Computed values

Sc2ZrSe3 in P-3m1 / r²SCAN+rVV10 / enthalpy of formation -1.62 eV/atom
Ti3Si2N6 in P-3m1 / DFT (r2SCAN) / enthalpy of formation -1.55 eV/atom